Simulation summary

[ωB97M-V//ωB97X-D3(BJ)] gas-phase fragmentation of the MoBr2(CO)3⁻ anion to MoBr(CO)3⁻ and atomic bromine (remark: not checked against measurements): dissociation energy at 0 K = 2.43 eV